Simulation summary

Within r²SCAN, Cl-on-Si substitution at the tetragonal-MoSi2(110)/TiN(001) coincidence interface (substitutional on Si (0.8 Å from the interface plane, one solute per 1.06 nm²), 6:12 commensurate cells, misorientation 1.7°, TiN strains 2.7% and -3.8%) (remark: not checked against measurements; an idealized interface, with no sites tried inside the TiN) is found to have a segregation energy from a substitutional site in bulk MoSi2 (negative if bound) of -2.36 eV.
tetragonal MoSi2(110) ∥ Ru(0001) coincidence interface with Sb on an Si site (solute at the most open Si position (substitutional), 1.24 nm² per solute, 7:19 matched surface cells, 4.2° in-plane twist, 1.6% and 1.3% strain on Ru) was studied in r²SCAN (remark: not checked against measurements; an idealized interface, with no sites tried inside the Ru), where its segregation energy from a substitutional site in bulk MoSi2 (negative if bound) equals -0.48 eV.
Within PBEsol, the C-for-Si substitution at the coincidence interface of N-terminated wurtzite AlN(000-1) on tetragonal MoSi2(110) (A = 0.71 nm² per solute, coincidence lattice of 4:9 surface meshes, azimuthal rotation 0.1°, AlN strained by -2.8% and -3.1%) (remark: not checked against measurements; an idealized interface, with no sites tried inside the AlN; the solute relaxes over 1 Å off that site) is found to have a segregation energy from a substitutional site in bulk MoSi2 (negative if bound) (most stable site) of -1.31 eV.
Within PBEsol, an Mn atom replacing Si at the coincident-lattice interface between tetragonal MoSi2(110) and the O-terminated (0001) face of α-quartz SiO2 (A = 1.59 nm² per solute, coincidence lattice of 9:7 surface meshes, azimuthal rotation 19°, SiO2 strained by 4.4% and 4%) (remark: not checked against measurements; an idealized interface, with no sites tried inside the SiO2; the partner has distorted) is found to have a segregation energy from a substitutional site in bulk MoSi2 (negative if bound) (most stable site) of -1.30 eV.
Al on the Si site at the coincidence interface between the (110) face of tetragonal MoSi2 and two graphene layers (most open Si site, substitutional, solute density 1 per 0.71 nm², matching ratio 4:13 surface cells, θ = 13.9°, graphene strain of 2.1% and 1.8%) was studied in r²SCAN+rVV10 (remark: not checked against measurements; an idealized interface, with no sites tried inside the graphene), where its segregation energy from a substitutional site in bulk MoSi2 (negative if bound) equals -0.27 eV.
Within RPBE, Si in place of Mo at the MoSi2(110) (tetragonal) / TaN(0001) (WC-type, Ta-terminated) coincidence interface (one antisite in an interface area of 0.71 nm², surface-cell ratio 4:9, relative rotation 0.1°, mismatch accommodated in TaN (2.8%, 2.5%)) (remark: not checked against measurements; an idealized interface, with no sites tried inside the TaN) is found to have a segregation energy from a substitutional site in bulk MoSi2 (negative if bound) (most stable site) of -3.40 eV.
Within r²SCAN, Si substituted for Mo at the (211) twin boundary of C11b-type MoSi2 (substituting on the most compressed Mo site, one antisite atom per 0.85 nm²) (remark: not checked against measurements) is found to have a segregation energy from a substitutional site in bulk MoSi2 (negative if bound) of -0.82 eV.
Within r²SCAN, Si substituting for Mo at the coincidence interface of tetragonal MoSi2(110) with β-Si3N4(0001) (substituting for Mo 1.1 Å from the interface plane, one antisite atom per 0.53 nm², matched at 3:1 surface cells, rotated by 29.9°, Si3N4 strained by 3.1% and 2.8%) (remark: not checked against measurements; an idealized interface, with no sites tried inside the Si3N4; the two sides sheared, so it depends on the coverage) is found to have a segregation energy from a substitutional site in bulk MoSi2 (negative if bound) of -4.35 eV.